Simulation summary

[r2SCAN molecular dynamics] fluorinated monoclinic HfO2(-111), with 18.3 F per nm², recoil ejection of HfF from the surface, kick along the outward normal to the group HfF as a whole with ligands that it shared with its neighbours, which has 4 Hf-O, 3 Hf-F and 1 F-Hf bonds to the surface and whose Hf lies 2.72 Å below the highest atom, 1.31 nm² cell at 0 K, one trajectory after a recoil of 22.25 eV, the departing fragment being the kicked atoms with any ligands that hung on them, less any that have broken away (remark: may be off, as the trajectory didn't conserve energy well): restoring force on the departing fragment at 12.83 fs = 7.08 eV/Å, restoring force on the departing fragment at 23.25 fs = 6.14 eV/Å, restoring force on the departing fragment at 36.81 fs = 4.81 eV/Å, restoring force on the departing fragment at 50.22 fs = 3.05 eV/Å, restoring force on the departing fragment at 64.62 fs = -2.70 eV/Å, restoring force on the departing fragment at 79.71 fs = 4.37 eV/Å